rev-vdW-DF2 gives B in place of one Mo atom 1.2 Å below the Si-terminated hexagonal MoSi2(10-11) surface (B relaxes off the site) (remark: this method missed its lab check on pure metals; a host atom moved far off its site; metastable, as the impurity lies lower away from the site) a substitution energy E_sub with BH3 gas minus 3/2 H2 as the B reservoir and solid Mo as the Mo reservoir of 1.73 eV. BEEF-vdW on rescaled rev-vdW-DF2 geometries predicts that the W_Ru defect 2.1 Å beneath the Al/Ru-terminated (110) surface of RuAl (remark: the same calculation in rev-vdW-DF2 missed its lab check on pure metals) has an E_sub (W replacing Ru, solid W and Ru as references) of 0.51 eV and an E_segr from a like site at 4.2 Å depth to this site (negative if exothermic) of -0.83 eV. r²SCAN+rVV10 on rescaled rev-vdW-DF2 geometries gives Ru(0001) with one Ru atom 2.1 Å below the surface replaced by O (O relaxes off the site) (remark: the same calculation in rev-vdW-DF2 missed its lab check on pure metals) an E_f(O_Ru) referenced to H2O(g) − H2(g) and solid Ru of 3.71 eV and an E_segr from a like site at 4.2 Å depth to this site (negative if exothermic) of -0.14 eV. RPBE on rescaled rev-vdW-DF2 geometries predicts that Rh(100) with one Rh atom 3.7 Å below the surface replaced by Br (remark: the same calculation in rev-vdW-DF2 missed its lab check on pure metals) has an energy to replace one rhodium atom with bromine, referred to gaseous HBr less half a molecule of H2 and to solid rhodium of 3.56 eV. RPBE on rescaled rev-vdW-DF2 geometries gives a single P-for-Al substitution 4.9 Å under the mixed Al–Sc termination of Al3Sc(111) (remark: the same calculation in rev-vdW-DF2 missed its lab check on pure metals) a substitution energy E_sub with PH3 gas minus 3/2 H2 as the P reservoir and solid Al as the Al reservoir of 0.19 eV. RPBE on rescaled rev-vdW-DF2 geometries gives B substituting for one Mo atom 2.3 Å beneath the stepped Mo(321) surface (B relaxes off the site) (remark: the same calculation in rev-vdW-DF2 missed its lab check on pure metals) a substitution energy E_sub with BH3 gas minus 3/2 H2 as the B reservoir and solid Mo as the Mo reservoir of 0.07 eV and an E_segr from a like site at 4.0 Å depth to this site (negative if exothermic) of -1.08 eV. r²SCAN+rVV10 on rescaled rev-vdW-DF2 geometries gives Zr in place of one Al atom in the top plane of the Al/Ir-terminated IrAl(110) surface (remark: the same calculation in rev-vdW-DF2 missed its lab check on pure metals) an E_sub (Zr replacing Al, solid Zr and Al as references) of -0.39 eV and an E_segr from a like site at 4.4 Å depth to this site (negative if exothermic) of -1.25 eV. RPBE on rescaled rev-vdW-DF2 geometries gives Ru_Al in CuAl2(001) (θ phase, Al termination, depth 2.3 Å) (remark: the same calculation in rev-vdW-DF2 missed its lab check on pure metals) an E_sub (Ru replacing Al, solid Ru and Al as references) of -0.10 eV and an E_segr from a like site at 4.7 Å depth to this site (negative if exothermic) of 0.05 eV. BEEF-vdW on rescaled rev-vdW-DF2 geometries predicts that W(110) with one W atom 2.2 Å below the surface replaced by Zn (remark: the same calculation in rev-vdW-DF2 missed its lab check on pure metals) has an E_sub (Zn replacing W, solid Zn and W as references) of 1.28 eV and an E_segr from a like site at 4.4 Å depth to this site (negative if exothermic) of 0.09 eV. r²SCAN+rVV10 on rescaled rev-vdW-DF2 geometries predicts that B substituted for one Ta atom 3.3 Å beneath the N-terminated (10-11) surface of ε-TaN (B relaxes off the site) (remark: the same calculation in rev-vdW-DF2 missed its lab check on pure metals) has a substitution energy E_sub with BH3 gas minus 3/2 H2 as the B reservoir and solid Ta as the Ta reservoir of 2.97 eV. rev-vdW-DF2 gives a single Sb-for-Ni substitution 0.3 Å under the mixed Ni–Si termination of NiSi(111) (axes b < a < c, Sb relaxes off the site) (remark: this method missed its lab check on pure metals) an E_sub (Sb from SbH3(g) − 3/2 H2(g), Ni to FM bulk Ni) of -0.94 eV. r²SCAN+rVV10 on rescaled rev-vdW-DF2 geometries predicts that a single O-for-Al substitution 4.1 Å under the mixed Al–Co termination of CoAl(110) (O relaxes off the site) (remark: the same calculation in rev-vdW-DF2 missed its lab check on pure metals; the slab may have a lower magnetic state) has an E_f(O_Al) referenced to H2O(g) − H2(g) and solid Al of 4.74 eV. RPBE on rescaled rev-vdW-DF2 geometries gives the Ru_Ta defect 4.2 Å beneath the Si-terminated (10-12) surface of TaSi2 (remark: the same calculation in rev-vdW-DF2 missed its lab check on pure metals) an E_sub (Ru replacing Ta, solid Ru and Ta as references) of 0.65 eV. RPBE on rescaled rev-vdW-DF2 geometries predicts that Br in place of one Al atom 2.7 Å below the Al-terminated γ-TiAl(110) surface (indices of the four-atom cell) (remark: the same calculation in rev-vdW-DF2 missed its lab check on pure metals) has an energy to replace one aluminum atom with bromine, referred to gaseous HBr less half a molecule of H2 and to solid aluminum of 3.05 eV and an E_segr from a like site at 5.5 Å depth to this site (negative if exothermic) of -0.06 eV. RPBE on r²SCAN geometries predicts that Na-for-Ta substitution in amorphous Ta36Si14N50 (mean over sites) (remark: not checked against measurements; a learned potential made the glass; only 1 site gave a value) has a substitutional formation energy referenced to bulk Na and bulk Ta of 1.02 eV. BEEF-vdW on rescaled rev-vdW-DF2 geometries gives Ni substituting for one Al atom at a depth of 4.0 Å in Al-terminated Al3Ta(110) (remark: the same calculation in rev-vdW-DF2 missed its lab check on pure metals) an E_f(Ni_Al) referenced to solid Al and FM bulk Ni of 0.60 eV.